amorphous HfO2 with 6.7 OH per nm², reaction [C2H5O]* + HfI4 → I* + [C2H5O]HfI3 at a full inhibitor layer of ethanol (bound by EtOH + OH* → C2H5O* + H2O; 5.9 per nm²), less one molecule per cell,, 1.19 nm² cell, gas at 10 Pa by transition-state theory on ωB97M-V//r2SCAN+rVV10 (remark: not checked against measurements; a lower path may exist; from a constrained structure, not a true saddle; in the adsorbed product the ligand only bridges to the surface; one patch of a glass that a learned potential made; the top may be a constrained point on the way into the layer; with estimated vibrations) -> log10 of the rate constant of the reverse reaction in s⁻¹ at 250 °C -1.4
clean TiSi₂(001) with the C54 structure, reaction MoO2Br2 → MoO2* + Br* + Br* (in which further bonds part too), cell footprint 1.57 nm², gas pressure set to 10 Pa by transition-state theory on rev-vdW-DF2//r2SCAN+rVV10 (remark: this method missed its lab check on sticking probabilities; a lower path may exist; its electronic state is in doubt; other bonds change too; the slab has a lower form) -> log10 of the rate constant of the reverse reaction in s⁻¹ at 250 °C 5.9, log10 of the fraction of impinging molecules that react at 250 °C 0.0